{"formula": "surface reaction cyclo[BBB](ads) → BBB(ads) on Mo(110)", "xc": "r²SCAN+rVV10//rev-vdW-DF2", "remark": "the same calculation in rev-vdW-DF2 missed its lab check", "activation barrier from the adsorbed reactant [eV]": 0.11}